Simulation summary

compound, symmetry, system, theory, cell volume per atom [Å^3/atom]
hexagonal Mo1 Nb1 Se2 Te2, P-6m2, at 1.5 GPa, DFT-LDA, 21.3
orthorhombic As1 Nb2 P1, Imm2, +1% biaxial strain in the (001) plane, PET-MAD-S 1.6 (machine-learned potential), 16.9